| Formula | Space group | Method | Mixing energy relative to FrAgSnF6 and FrAgSnCl6 in the P312 structure [meV per atom] |
|---|---|---|---|
| SnAgFrCl2F4 | C2 | r²SCAN+SOC | -17.56 |